Relaxed structures from a DFT study of Ga on As's site near the interface of Al2O3 on In0.5Ga0.5As(110)

They can include metastable forms and reference structures, such as a clean host or a free molecule. Learned potentials proposed many of the starting structures, and made any amorphous part.

A periodic cell (Al120As107Ga61H8In48O180, charge +1, net moment 1 μB), relaxed in HSE06:
524
Lattice="11.849 12.4576 0 -11.849 12.4576 0 0.4713 -0.3127 30.4117" pbc="T T T"
As 1.656 16.595 0.149
As 1.642 4.143 0.22
As 1.636 8.236 0.194
As -4.481 8.256 0.182
As 7.358 8.261 0.185
As 1.633 20.692 0.192
As 1.639 12.448 0.31
As -10.207 12.451 0.313
As -4.04 16.594 0.432
As 7.82 16.593 0.427
Ga 3.099 6.197 0.513
Ga 3.104 18.653 0.487
Ga -2.775 14.362 0.644
Ga 9.084 14.365 0.639
Ga -2.942 6.446 0.655
Ga -2.9 10.023 0.722
Ga 8.949 10.022 0.723
Ga -2.952 18.909 0.659
Ga -9.115 10.303 0.824
Ga 2.737 10.306 0.824
As -4.097 12.278 0.834
As 7.763 12.281 0.833
Ga -9.087 14.561 0.907
Ga 2.768 14.564 0.871
H -3.27 12.293 2.107
H 8.585 12.293 2.109
In 0.227 4.136 2.425
In 0.286 8.231 2.438
In 0.234 16.594 2.355
In 0.283 20.675 2.438
In -5.783 8.219 2.462
In 6.069 8.216 2.474
In -11.666 12.361 2.493
In 0.177 12.371 2.491
In -5.724 16.628 2.505
In 6.127 16.627 2.492
As -1.346 2.031 2.63
As -1.396 6.211 2.562
As 4.449 6.171 2.6
As -7.43 10.265 2.607
As -1.386 10.252 2.635
As 4.421 10.263 2.607
As -1.352 14.498 2.624
As 4.477 14.58 2.623
As 4.454 18.629 2.58
As -1.403 18.658 2.556
As -1.382 22.703 2.633
In -5.995 12.402 2.7
In 5.854 12.401 2.685
As -7.378 14.581 2.655
Ga -2.817 6.2 4.611
As 1.751 8.23 4.617
As 7.651 8.248 4.579
As -4.211 8.256 4.58
Ga -2.841 10.323 4.649
Ga 9.015 10.315 4.646
As -10.109 12.394 4.622
As 1.736 12.406 4.617
Ga -2.837 14.483 4.644
Ga 9 14.47 4.623
As -4.186 16.568 4.626
As 1.703 16.579 4.574
As 7.676 16.568 4.613
Ga -2.803 18.643 4.633
As 1.748 20.674 4.616
As 1.725 4.122 4.668
Ga 3.153 6.177 4.686
Ga -8.766 10.299 4.691
Ga 3.083 10.319 4.689
As -4.237 12.408 4.667
As 7.61 12.397 4.66
Ga -8.76 14.493 4.731
Ga 3.078 14.515 4.689
Ga 3.139 18.61 4.655
As -1.488 1.979 6.711
In 0.01 4.103 6.67
As -1.487 6.22 6.713
As 4.489 6.194 6.749
In -5.779 8.237 6.681
In 0.132 8.279 6.664
In 6.091 8.262 6.685
As -7.364 10.319 6.719
As -1.465 10.35 6.7
As 4.486 10.335 6.716
In -11.704 12.384 6.69
In 0.139 12.423 6.689
As -1.47 14.482 6.713
In -5.784 16.558 6.72
In 0.128 16.556 6.666
In 6.072 16.557 6.695
As -1.467 18.628 6.716
As 4.476 18.622 6.726
In 0.127 20.695 6.667
As -1.463 22.782 6.7
In -5.783 12.406 6.78
In 6.058 12.421 6.764
As -7.396 14.481 6.796
As 4.46 14.495 6.751
Ga 1.974 4.102 8.623
As 1.711 8.364 8.75
Ga -2.859 6.177 8.775
Ga 3.048 6.313 8.78
As -4.194 8.26 8.773
As 7.673 8.253 8.773
Ga -8.744 10.247 8.764
Ga -2.819 10.335 8.77
Ga 9.031 10.33 8.771
Ga 3.104 10.398 8.761
As -10.132 12.29 8.78
As -4.184 12.41 8.84
As 1.717 12.445 8.78
As 7.648 12.4 8.836
Ga -2.817 14.483 8.803
Ga 3.081 14.51 8.82
Ga 8.992 14.475 8.774
As -4.192 16.551 8.8
As 1.697 16.558 8.775
As 7.647 16.551 8.796
Ga -2.821 18.627 8.802
Ga 3.08 18.609 8.767
As 1.707 20.67 8.756
Ga -8.815 14.349 8.877
As 4.487 6.199 10.797
As -7.354 10.314 10.797
As -1.477 10.348 10.841
As 4.495 10.339 10.794
As 4.468 18.621 10.811
As -1.479 22.774 10.843
In 0.167 -0.107 10.878
As -1.492 1.943 10.86
As -1.471 6.242 10.853
In -5.788 8.227 10.851
In 0.167 8.312 10.855
In 6.085 8.262 10.852
In -5.778 12.397 10.92
In 0.14 12.421 10.872
In 6.044 12.436 10.912
As -7.38 14.452 10.912
As -1.469 14.489 10.887
As 4.443 14.491 10.905
In 0.141 16.547 10.889
In 6.053 16.548 10.882
In -5.804 16.55 10.867
As -1.459 18.623 10.884
In 0.136 20.701 10.854
In -0.101 4.08 11.163
Ga 3.149 6.225 12.847
As 1.829 4.095 12.896
As 1.769 8.281 12.911
Ga -8.672 10.303 12.867
Ga 3.177 10.346 12.864
Ga 8.929 10.347 12.856
Ga -2.915 10.354 12.857
As -10.086 12.352 12.95
As 1.757 12.382 12.938
Ga 3.121 18.626 12.87
As 1.763 20.709 12.901
Ga -2.855 6.181 12.972
As -4.232 8.237 12.953
As 7.625 8.231 12.961
As -4.246 12.44 13.027
As 7.589 12.436 13.016
Ga -8.699 14.41 13.01
Ga -2.86 14.488 12.955
Ga 3.119 14.466 13.019
Ga 8.975 14.475 12.982
As -4.244 16.566 12.978
As 1.767 16.552 12.953
As 7.621 16.567 12.985
Ga -2.845 18.624 12.95
In 0.109 8.334 14.941
As -1.568 10.295 14.867
As -7.254 10.39 14.879
As 4.596 10.399 14.875
In 11.86 12.334 14.894
In 0.009 12.353 14.885
In 0.101 20.773 14.928
As -1.571 22.744 14.864
As -1.373 2.049 14.955
In 0.204 4.105 15.013
As -1.399 6.178 14.988
As 4.389 6.165 14.971
In 6.013 8.219 15.043
As -1.389 14.514 14.959
In 0.197 16.563 15.039
As -1.415 18.628 14.991
As 4.392 18.622 14.979
In -5.835 8.212 15.051
In -5.836 16.547 15.084
In 6.012 16.547 15.097
As -7.382 14.463 15.152
As 4.465 14.463 15.154
In -5.605 12.452 15.315
In 6.24 12.462 15.319
Ga 2.623 6.455 16.689
Ga -8.823 10.288 16.734
Ga 3.034 10.313 16.735
Ga 2.617 18.902 16.697
Ga -2.915 10.279 16.937
Ga 8.933 10.273 16.934
As -10.208 12.364 16.917
As 1.633 12.372 16.918
Ga -2.828 6.044 17.01
Ga -9.034 14.489 17.022
Ga 2.812 14.495 17.029
As -3.95 16.327 16.954
As 7.912 16.321 16.954
Ga -2.832 18.505 17.008
As 1.392 8.488 17.14
As 1.376 20.933 17.134
As -4.267 8.085 17.173
As 7.573 8.086 17.174
As 1.497 4.256 17.298
Ga -2.299 14.279 17.259
Ga 9.57 14.275 17.272
As 1.488 16.71 17.325
As -4.029 12.458 17.446
As 7.829 12.46 17.437
H -7.875 10.386 18.002
H 3.99 10.421 17.996
H -4.746 16.454 18.233
H 7.119 16.452 18.235
O 3.586 6.628 18.332
O -1.52 9.977 18.299
O 3.585 19.089 18.336
O -1.52 22.439 18.298
O -1.055 2.807 18.444
O -1.078 15.255 18.446
O -1.889 5.538 18.849
O -1.892 17.993 18.849
O -8.455 13.911 18.897
O 3.393 13.908 18.904
O 10.47 12.926 19.047
Al -0.534 4.42 19.083
O -1.386 12.916 19.06
O -6.865 16.513 19.148
O 4.979 16.515 19.148
Al -0.542 16.866 19.075
Al -0.869 11.327 19.223
Al 10.978 11.333 19.222
Al -9.752 12.591 19.289
Al 2.095 12.591 19.292
Al 3.802 5.28 19.413
Al 3.793 17.738 19.414
Al 3.857 7.843 19.576
Al -4.815 8.439 19.626
Al 7.035 8.439 19.624
O -6.687 9.02 19.586
O 5.158 9.021 19.583
Al 3.858 20.302 19.579
Al -2.117 9.095 19.735
O -3.806 9.866 19.693
O 8.043 9.867 19.693
O 0.792 11.167 19.73
Al -2.116 21.555 19.733
O 0.791 23.63 19.73
O -3.096 7.653 19.875
O -3.093 20.111 19.874
Al -0.69 1.807 19.957
Al -0.697 14.26 19.957
Al -7.831 15.135 19.997
Al 4.014 15.135 20.002
O -5.587 11.559 20.076
O 6.261 11.562 20.073
O 2.773 4.082 20.225
O -8.654 11.271 20.248
O 3.194 11.267 20.25
O 2.774 16.538 20.238
O 1.101 1.355 20.27
Al -2.859 6.019 20.253
O 2.289 8.355 20.344
Al -6.998 10.606 20.34
Al 4.851 10.607 20.336
O 1.097 13.81 20.273
Al -2.855 18.478 20.255
O 2.291 20.82 20.346
O 0.707 5.695 20.41
O -5.918 14.748 20.426
O 5.928 14.75 20.428
Al -5.612 16.464 20.412
Al 6.23 16.466 20.412
O 0.715 18.162 20.424
O -4.509 5.374 20.537
O 4.523 6.499 20.523
Al 1.882 10.096 20.537
O -4.506 17.832 20.54
O 4.518 18.956 20.527
Al 1.881 22.559 20.537
O -0.924 3.595 20.726
O -0.572 8.525 20.674
O -0.92 16.053 20.725
O -0.57 20.989 20.674
O -1.784 10.72 20.774
O 10.065 10.727 20.772
Al -3.76 11.188 20.777
Al 8.087 11.189 20.776
Al -5.541 13.123 20.773
Al 6.306 13.125 20.773
Al 0.781 7.384 20.899
Al 0.785 19.848 20.907
O -3.812 12.97 21.124
O 8.036 12.972 21.119
O -5.158 7.939 21.398
O 6.692 7.941 21.395
Al 1.657 4.611 21.49
Al 1.655 17.071 21.497
Al 5.932 6.316 21.61
Al 5.927 18.774 21.612
O 10.662 13.647 21.691
O -1.187 13.65 21.697
O -8.31 14.599 21.677
O 3.536 14.595 21.682
Al 1.848 1.781 21.796
Al 1.844 14.24 21.799
O -2.028 5.921 21.868
O -6.412 16.957 21.921
O 5.436 16.959 21.924
O -2.024 18.379 21.87
Al -0.672 9.934 21.982
Al -0.674 22.394 21.981
O -6.881 10.178 22.111
O 4.97 10.178 22.108
O -6.624 12.861 22.082
O 5.226 12.86 22.083
Al -1.645 4.188 22.237
O 1.184 9.949 22.154
Al -2.843 13.857 22.239
Al 9.006 13.856 22.236
Al -1.639 16.645 22.239
O 1.184 22.412 22.154
O -4.102 10.474 22.405
O 7.747 10.476 22.404
O 1.13 3.198 22.515
O 1.128 15.656 22.522
Al -5.404 9.247 22.555
Al 6.446 9.248 22.552
O -3.11 15.59 22.612
O 8.737 15.588 22.61
O 2.616 5.432 22.716
O 0.563 7.066 22.708
O 2.614 17.891 22.725
O 0.565 19.535 22.717
Al -1.224 7.14 23.001
O -10.443 12.957 22.963
O 1.404 12.958 22.967
Al -7.038 14.42 23
Al 4.808 14.419 23.003
Al -1.223 19.6 23.004
Al -0.392 12.872 23.064
Al 11.459 12.871 23.058
O 5.186 6.586 23.175
O -1.427 8.868 23.19
Al -7.102 11.598 23.245
Al 4.747 11.596 23.243
O 5.185 19.044 23.179
O -1.431 21.328 23.189
Al 4.313 5.022 23.339
O -0.814 11.231 23.298
O 11.034 11.233 23.298
Al 4.31 17.48 23.343
O -0.724 4.378 23.715
Al 1.955 9.657 23.72
O -2.913 12.885 23.718
O 8.934 12.885 23.715
O -0.724 16.835 23.722
Al 1.955 22.117 23.721
O 2.879 8.173 23.83
O 2.881 20.635 23.835
Al 1.956 6.611 23.914
O -5.41 14.415 23.891
O 6.437 14.413 23.892
Al 1.956 19.072 23.92
Al -3.902 11.379 23.958
Al 7.945 11.381 23.959
O -7.582 15.867 24.045
O 4.267 15.867 24.049
O -8.657 10.895 24.137
O 3.197 10.888 24.136
Al -4.261 15.746 24.115
Al 7.587 15.743 24.114
O -5.724 8.724 24.185
O 6.126 8.723 24.182
O -5.602 11.681 24.191
O 6.245 11.678 24.193
O -7.771 13.188 24.164
O 4.078 13.183 24.165
Al 0.457 2.986 24.291
Al 0.458 15.445 24.3
O -0.676 1.552 24.365
Al 4.515 7.642 24.402
O -0.676 14.009 24.373
Al 4.515 20.1 24.406
Al -9.513 13.018 24.489
Al 2.335 13.021 24.491
O -1.734 6.697 24.618
Al -1.137 10.033 24.601
O -1.732 19.157 24.622
Al -1.138 22.491 24.601
O -4.928 17.198 24.659
O 6.925 17.197 24.657
O 3.586 6.019 24.907
O 0.689 9.679 24.915
O 3.585 18.479 24.912
O 0.687 22.139 24.915
O 2.052 2.234 24.961
O -2.986 10.27 24.958
O 8.862 10.272 24.958
O 2.054 14.693 24.964
Al -2.35 13.731 25.23
Al 9.501 13.73 25.226
Al -0.624 5.329 25.256
Al -5.855 13.117 25.274
Al 5.99 13.115 25.274
O 8.812 15.363 25.35
Al -0.622 17.787 25.262
O 0.898 6.387 25.387
O -3.038 15.365 25.353
O 0.897 18.849 25.392
Al -8.161 15.237 25.576
Al 3.686 15.243 25.582
O 0.228 3.833 25.847
Al -5.304 8.493 25.901
Al 6.544 8.494 25.898
O 0.234 16.293 25.858
Al -8.534 11.03 25.977
Al 3.315 11.027 25.974
O -9.805 12.258 26.043
O 2.045 12.255 26.042
O -4.139 12.916 25.957
O 7.709 12.915 25.955
O -4.331 6.999 26.071
O -7.036 8.163 26.125
O 4.811 8.164 26.12
O -4.332 19.457 26.071
Al -2.582 7.02 26.152
Al -2.584 19.478 26.152
O -6.925 11.462 26.305
O 4.922 11.464 26.307
O -6.843 14.252 26.339
O 5.006 14.254 26.34
Al -5.008 17.756 26.288
Al 6.843 17.755 26.286
O -1.081 10.307 26.376
O -1.082 22.769 26.377
Al 3.773 5.607 26.638
Al 3.773 18.066 26.643
O 2.986 3.981 26.733
O 2.985 16.442 26.74
O -1.652 5.641 26.756
O 2.514 9.707 26.821
Al 0.649 9.94 26.769
Al -2.872 10.089 26.782
Al 8.976 10.09 26.781
O -1.661 18.096 26.757
O 2.514 22.167 26.822
Al 0.648 22.4 26.77
O -4.719 9.806 26.917
O 7.128 9.807 26.915
O -1.773 13.864 26.879
O 10.083 13.864 26.874
O 5.362 5.431 27.072
Al 1.174 6.807 27.135
O 5.364 17.884 27.07
Al 1.174 19.27 27.138
Al 1.314 3.66 27.229
Al -2.877 15.496 27.156
Al 8.975 15.494 27.152
O -2.405 8.359 27.277
Al 1.314 16.121 27.251
O -2.406 20.819 27.276
O 2.89 6.958 27.428
O 2.89 19.418 27.432
Al 3.729 8.56 27.508
O 7.721 16.749 27.482
O -4.132 16.75 27.485
Al 3.729 21.02 27.511
O 0.297 8.266 27.58
O 0.296 20.728 27.581
Al -6.098 10.724 27.682
Al 5.75 10.723 27.683
Al -3.935 12.788 27.72
Al 7.911 12.787 27.718
O 0.942 1.977 27.822
Al -10.095 12.774 27.822
Al 1.753 12.773 27.821
O 0.936 14.429 27.82
O 0.742 5.254 27.942
O 0.734 17.723 27.946
O -2.782 11.457 27.973
O 0.495 11.453 27.958
O 9.066 11.459 27.973
O 0.494 23.914 27.959
Al -6.894 13.654 28.083
Al 4.955 13.656 28.082
Al -0.767 1.849 28.234
O -8.46 12.994 28.245
O 3.386 13.002 28.248
Al -0.771 14.306 28.237
O -1.453 3.496 28.306
Al -0.993 5.196 28.339
O -5.571 12.322 28.293
O 6.277 12.322 28.294
O -3.815 14.434 28.274
O 8.038 14.433 28.27
O -1.456 15.955 28.311
Al -1.001 17.657 28.341
O -7.115 9.573 28.473
O 4.734 9.57 28.471
Al -1.19 8.243 28.611
Al -1.192 20.702 28.611
Al -1.133 11.473 28.773
Al 10.715 11.474 28.773
Al -4.907 15.761 28.854
Al 6.948 15.76 28.851
O -6.425 15.01 29.028
O 5.431 15.009 29.028
O -1.338 6.592 29.342
O -1.346 19.053 29.342
O -1.273 9.803 29.479
O -1.159 13.157 29.495
O 10.693 13.161 29.494
O -1.275 22.262 29.479
H 4.643 5.872 29.773
H 4.652 18.35 29.751
